First-principles data

When Ga$_{3}$Zr$_{3}$C (space group Fd-3m) is calculated with r2SCAN, the phonon-limited resistivity at 300 K along the best direction in r2SCAN, with any correction for spin-orbit coupling is 127.78 μΩ cm. When Pd$_{2}$Ca$_{2}$Ge (space group C2/c) is calculated with r2SCAN, the phonon-limited resistivity at 300 K along the best direction in r2SCAN, with any correction for spin-orbit coupling is 26.70 μΩ cm. When ZrGe (space group Pnma) is calculated with r2SCAN, the phonon-limited resistivity at 300 K along the best direction in r2SCAN, with any correction for spin-orbit coupling is 25.22 μΩ cm. When NiLaGe$_{2}$ (space group Cmcm) is calculated with r2SCAN, the phonon-limited resistivity at 300 K along the best direction in r2SCAN, with any correction for spin-orbit coupling is 20.56 μΩ cm. We ran r2SCAN on Ag$_{3}$Cu$_{2}$Li$_{4}$ (space group P-1) and found that its phonon-limited resistivity at 300 K along the best direction in r2SCAN, with any correction for spin-orbit coupling is 7.03 μΩ cm. When Ru$_{3}$Zr$_{2}$Y (space group P4/mmm) is calculated with r2SCAN, the phonon-limited resistivity at 300 K along the best direction in r2SCAN, with any correction for spin-orbit coupling is 4.43 μΩ cm. When TiRhZn (space group P-3m1) is calculated with r2SCAN, the phonon-limited resistivity at 300 K along the best direction in r2SCAN, with any correction for spin-orbit coupling is 38.69 μΩ cm. When Ca2Zn7Ga (space group Amm2) (spin-orbit: if heavy) is calculated with r2SCAN, the phonon-limited resistivity at 300 K along the best direction in r2SCAN, with any correction for spin-orbit coupling is 20.61 μΩ cm, the ratio of the highest to the lowest resistivity by direction in r2SCAN, with any correction for spin-orbit coupling is 1.09, the phonon-limited resistivity at 77 K by Ziman's formula in r2SCAN, with any correction for spin-orbit coupling is 4.08 μΩ cm, the rise of the phonon-limited resistivity with temperature at 300 K in r2SCAN, with any correction for spin-orbit coupling is 0.351 % per K, the Drude lifetime of the electrons at 300 K in r2SCAN, with any correction for spin-orbit coupling is 9.4 fs and the plasma energy in r2SCAN, with any correction for spin-orbit coupling is 4.89 eV. We ran r2SCAN on ZnPd$_{5}$P (space group P4/mmm) and found that its phonon-limited resistivity at 300 K along the best direction in r2SCAN, with any correction for spin-orbit coupling is 10.74 μΩ cm. We ran r2SCAN on AlIn$_{2}$Zr$_{3}$ (space group P4/mmm) and found that its phonon-limited resistivity at 300 K along the best direction in r2SCAN, with any correction for spin-orbit coupling is 14.22 μΩ cm. When Na2CdIn (space group Pmma) (spin-orbit: if heavy) is calculated with r2SCAN, the phonon-limited resistivity at 300 K along the best direction in r2SCAN, with any correction for spin-orbit coupling is 19.27 μΩ cm, the ratio of the highest to the lowest resistivity by direction in r2SCAN, with any correction for spin-orbit coupling is 1.19, the phonon-limited resistivity at 77 K by Ziman's formula in r2SCAN, with any correction for spin-orbit coupling is 4.53 μΩ cm, the rise of the phonon-limited resistivity with temperature at 300 K in r2SCAN, with any correction for spin-orbit coupling is 0.342 % per K, the Drude lifetime of the electrons at 300 K in r2SCAN, with any correction for spin-orbit coupling is 11.0 fs and the plasma energy in r2SCAN, with any correction for spin-orbit coupling is 4.63 eV. When LaAg10Zn2 (space group C2/m) (spin-orbit: if heavy) is calculated with r2SCAN, the phonon-limited resistivity at 300 K along the best direction in r2SCAN, with any correction for spin-orbit coupling is 17.15 μΩ cm, the ratio of the highest to the lowest resistivity by direction in r2SCAN, with any correction for spin-orbit coupling is 1.63, the phonon-limited resistivity at 77 K by Ziman's formula in r2SCAN, with any correction for spin-orbit coupling is 4.26 μΩ cm, the rise of the phonon-limited resistivity with temperature at 300 K in r2SCAN, with any correction for spin-orbit coupling is 0.343 % per K, the Drude lifetime of the electrons at 300 K is 10.7 fs and the plasma energy in r2SCAN is 4.78 eV.